Computed values

Crystal, Symmetry, Functional, Result
Y2MnS4, "Cmc21, No. 36", r2SCAN, Mn–S nearest-neighbor distance 2.53 angstrom; Y–S nearest-neighbor distance 2.70 angstrom
LaMgPd2, "Pmmn, No. 59", r2SCAN, ε_2^inter(0.5 eV) 42; ε_2^inter(0.75 eV) 39; ε_2^inter(1 eV) 37; ε_2^inter(1.25 eV) 30; ε_2^inter(1.5 eV) 24; ε_2^inter(2 eV) 12
CaZn2Ga, Amm2, r2SCAN, ΔH_f -0.36 eV atom⁻¹
InSnSb, "P3m1, No. 156", r2SCAN+rVV10, free-carrier plasma frequency 6.23 eV; root-mean-square Fermi velocity 11.0 ×10⁵ m/s; product of resistivity and mean free path 14.7 ×10⁻¹⁶ Ω m²; lowest Drude plasma frequency 6.10 eV; highest plasma frequency ω_p in any direction 6.50 eV; ρ_0λ along the best axis 13.8 ×10⁻¹⁶ Ω m²